Simulation summary

baddeleyite-type hafnium oxide, F interstitial complexed with Si incorporated on the Hf sublattice, charge state -1, C1 symmetry
functional: DFT-r2SCAN
d(Si–F) at the defect: 1.530 Å
total spin moment m_spin: 0 μB

α-cristobalite SiO2(101) with 4.9 F per nm², surface Si atom (bonded to F and 3 O; 1.9 Å below the surface's top heavy atom; one of 4 alike)
functional: r²SCAN+rVV10
Si-F bond distance: 1.57 Å
Si-O bond distance: 1.61 Å

pristine NiAl (110) facet, Si atom (bonded to 2 F, and to 2 Ni of the surface) of intact adsorbed SiF2, coverage 1.08 × 10¹⁴ cm⁻²
functional: r²SCAN+rVV10
Si-F bond distance: 1.60 Å
adsorbate–surface Si–Ni bond length: 2.24 Å
vertical distance above the highest heavy atom of the adsorbate-free surface: 1.7 Å